Calculations on Ta$_{17}$C$_{9}$N$_{10}$ (80$\bar{1}$) [C2/m, #12] with r2SCAN yield a work function Φ of 3.41 eV.